Computed values

r2SCAN predicts that Ru3PtGa4 (Pmmm) has an average volume of ruthenium atoms by Bader partitioning of 16.3 Å^3, an average volume of platinum atoms by Bader partitioning of 18.2 Å^3 and an average volume of gallium atoms by Bader partitioning of 10.7 Å^3.

r2SCAN predicts that ScZr4Cu (P4/mmm) has an average volume of scandium atoms by Bader partitioning of 15.9 Å^3, an average volume of zirconium atoms by Bader partitioning of 23.1 Å^3 and an average volume of copper atoms by Bader partitioning of 19.7 Å^3.